* Fe2P-type barium chloride: optB88-vdW ΔE$_{f}$ -2.92 eV atom⁻¹; vs measured: BaCl2 (Pnma): formation enthalpy = -2.971 eV/atom (298.15 K)